Computed values

Au1 Ge1 Sc1 (F-43m, no. 216), (1 0 0)-oriented surface / r²SCAN (remark: may be polar) / surface energy γ 1.62 J m⁻²
Fe1 Re1 V6 (I4/mmm, no. 139), (1 0 0)-oriented surface / r²SCAN / surface energy γ 2.82 J m⁻²
Al1 Li1 Mg1 Nb6 O11 (P21/m, no. 11), (1 1 -1)-oriented surface / r²SCAN (remark: may be polar) / surface energy γ 1.58 J m⁻²
S3 Sb1 Sc3 (I4132, no. 214), (1 0 0)-oriented surface / r²SCAN / surface energy γ 0.48 J m⁻²
Mg1 O3 Si1 (Pmma, no. 51), (0 0 1)-oriented surface / r²SCAN / surface energy γ 0.34 J m⁻²
Be1 Se2 Zn1 (Pmc21, no. 26), (1 3 0)-oriented surface / r²SCAN / surface energy γ 0.41 J m⁻²
Al1 Co1 Ge1 (Pnma, no. 62), (1 0 1)-oriented surface, NSP calculation / r²SCAN / surface energy γ 1.20 J m⁻²
Na1 Rb2 (P63/mmc, no. 194), (10-12)-oriented surface / r2SCAN+rVV10 / surface energy γ 0.10 J m⁻²
Sn1 Te1 (P63/mmc, no. 194), (10-10)-oriented surface / r2SCAN+rVV10 / surface energy γ 0.42 J m⁻²
C1 Si3 V2 Zr3 (P63/mcm, no. 193), (11-22)-oriented surface / PBEsol / surface energy γ 2.45 J m⁻²
Zr2CrAl3 (R-3m), (02-21) surface / r²SCAN / surface energy γ 1.76 J m⁻²
Ga1 O6 Sr2 Ta1 (I4/m, no. 87), (1 0 0)-oriented surface / r²SCAN / surface energy γ 1.43 J m⁻²
Hf3 N4 (P63/m, no. 176), (21-30)-oriented surface / r²SCAN / surface energy γ 1.42 J m⁻²
Cu9O10 (P-1), (1-11) surface / r2SCAN+U+rVV10 / surface energy γ 1.12 J m⁻²
Hg1 I2 Si1 (Pmma, no. 51), (0 0 1)-oriented surface / r2SCAN+rVV10 / surface energy γ 0.11 J m⁻²
As4 Cd2 Ge1 Si1 (I-4, no. 82), (1 1 6)-oriented surface / r2SCAN+rVV10 / surface energy γ 0.82 J m⁻²